Calculated properties

We ran PET-OMAD-S (machine-learned potential) on tetragonal LaCuOSe (lanthanum copper oxyselenide) (space group P4/nmm) (+1% biaxial strain in the (001) plane) and found that its ΔE vs. the undeformed cell is 1.563 meV per atom and its average in-plane stress (tensile positive) is 1.468 GPa.

We ran PET-OMAD-S (machine-learned potential) on monoclinic Pb2SSeSn2Te2 (space group Pm) (+1% biaxial strain in the (001) plane, other dimensions held) and found that its ΔE vs. the undeformed cell is 1.599 meV per atom and its average in-plane stress (tensile positive) is 0.811 GPa.

When infinite-layer CaCoO2 (space group P4/mmm) (+1.6% uniaxial strain along [100]) is calculated with LDA (remark: doubtful: it includes the strain energy of another functional's geometry), the ΔE vs. the undeformed cell is 7.958 meV per atom.

We ran PBEsol on hexagonal MnMoN2 (space group P-6m2) (+2% biaxial strain in the (11-20) plane, other dimensions held) (remark: doubtful) and found that its ΔE vs. the undeformed cell is 16.94 meV per atom.

When orthorhombic TiSiO4 (titanium orthosilicate) (space group Cmmm) (+4.5% uniaxial strain along [001]) is calculated with rigid-ion Morse (force field), the ΔE vs. the undeformed cell is 18.06 meV per atom and the applied uniaxial stress (σ > 0 for tension) is 13.16 GPa.

When a two-dimensional structure of MoS4W (+1% biaxial strain in its plane) is calculated with r2SCAN, the ΔE vs. the undeformed cell is 2.969 meV per atom and the mean in-plane 2D stress (positive = tensile) is 1.765 N/m.

When hexagonal In2P2Sr (space group P6_3/mmc) (-1.5% uniaxial strain along [0001]) is calculated with PBEsol, the ΔE vs. the undeformed cell is 1.676 meV per atom and the applied uniaxial stress (σ > 0 for tension) is -1.357 GPa.

We ran PET-OMAD-S (machine-learned potential) on WMo (space group P2/m) (+3% biaxial strain in the (001) plane) and found that its ΔE vs. the undeformed cell is 35.13 meV per atom and its average in-plane stress (tensile positive) is 11.86 GPa.

When HfTiGe2 (space group Pmma) (-0.75% biaxial strain in the (001) plane) is calculated with MACE-MPA-0 (machine-learned potential) (remark: doubtful), the ΔE vs. the undeformed cell is 1.835 meV per atom and the average in-plane stress (tensile positive) is -2.280 GPa.

When orthorhombic AlAs4Ga3 (space group Pmm2) (+1% uniaxial strain along [100]) is calculated with GFN1-xTB (tight binding), the ΔE vs. the undeformed cell is 0.506 meV per atom and the applied uniaxial stress (σ > 0 for tension) is 0.680 GPa.

When tetragonal BrLaS4Sc2 (space group P4/mmm) (+1.5% shear strain between [001] and [100]) is calculated with MACE-MPA-0 (machine-learned potential), the ΔE vs. the undeformed cell is 0.154 meV per atom and the shearing stress (τ) is 0.110 GPa.

When monoclinic Cd3MgO7Zn3 (space group Cm) (-0.8% uniaxial strain along [001]) is calculated with MACE-MPA-0 (machine-learned potential), the ΔE vs. the undeformed cell is 0.355 meV per atom and the applied uniaxial stress (σ > 0 for tension) is -0.999 GPa.

We ran r2SCAN on trigonal GeSiW (space group P3_212) (+1.5% uniaxial strain along [0001]) and found that its ΔE vs. the undeformed cell is 3.014 meV per atom and its applied uniaxial stress (σ > 0 for tension) is 4.441 GPa.

When cubic As3Ga4Sb (space group P-43m) (+3% uniaxial strain along [110], other dimensions held) is calculated with PET-OMAD-S (machine-learned potential), the ΔE vs. the undeformed cell is 7.310 meV per atom and the applied uniaxial stress (σ > 0 for tension) is 3.127 GPa.

When rhombohedral NiRu (space group R-3m) (+3.6% biaxial strain in the (0001) plane) is calculated with CHGNet 0.3.0 (machine-learned potential), the ΔE vs. the undeformed cell is 33.37 meV per atom and the average in-plane stress (tensile positive) is 11.11 GPa.

We ran PBEsol on LiLaSb2 (space group P4/nmm) (-0.75% biaxial strain in the (001) plane) and found that its ΔE vs. the undeformed cell is 0.632 meV per atom and its average in-plane stress (tensile positive) is -0.702 GPa.

When Cd2HgF6 (space group P-3m1) (+3% biaxial strain in the (0001) plane) is calculated with MACE-MPA-0 (machine-learned potential), the ΔE vs. the undeformed cell is 4.734 meV per atom and the average in-plane stress (tensile positive) is 1.707 GPa.

We ran PBE on CuPt-ordered GaInSb2 (-1.5% biaxial strain in the (0001) plane) and found that its ΔE vs. the undeformed cell is 4.310 meV per atom and its average in-plane stress (tensile positive) is -1.383 GPa.

We ran MEAM (force field) on L12 Pt3Ti (space group Pm-3m) (+2.4% biaxial strain in the (001) plane) and found that its ΔE vs. the undeformed cell is 12.70 meV per atom and its average in-plane stress (tensile positive) is 5.134 GPa.

We ran PET-OMat-S (machine-learned potential) on tetragonal CuO2Zn (space group P-4m2) (+2% biaxial strain in the (001) plane) and found that its ΔE vs. the undeformed cell is 1.386 meV per atom and its average in-plane stress (tensile positive) is 1.091 GPa.

We ran PET-OMAD-S (machine-learned potential) on trigonal CdHgSeTe (space group P3m1) (-1.5% uniaxial strain along [0001]) and found that its ΔE vs. the undeformed cell is 1.262 meV per atom and its applied uniaxial stress (σ > 0 for tension) is -0.833 GPa.

We ran Stillinger-Weber (force field) on trigonal HgSe2Te2Zn3 (space group P3m1) (+3% biaxial strain in the (0001) plane) and found that its ΔE vs. the undeformed cell is 14.62 meV per atom and its average in-plane stress (tensile positive) is 2.788 GPa.

When rhombohedral CdO6Sn2Zn (space group R3) (+1.2% shear strain between [0001] and [11-20]) is calculated with PBE, the ΔE vs. the undeformed cell is 0.087 meV per atom and the shearing stress (τ) is 0.241 GPa.

When monoclinic Al2AsGa2P3 (space group Pm) (+1.6% uniaxial strain along [100], other dimensions held) is calculated with GFN1-xTB (tight binding), the ΔE vs. the undeformed cell is 2.369 meV per atom and the applied uniaxial stress (σ > 0 for tension) is 2.109 GPa.